## hydroxylated monoclinic HfO2(-111) (2.3 terminal + 2.3 bridging OH nm⁻²) after adsorbing 0.8 HF nm⁻², surface area of 1.31 nm² per cell
r²SCAN+rVV10 results
shift of the vacuum level from the unmodified surface (against the potential deep in the slab): 0.00 eV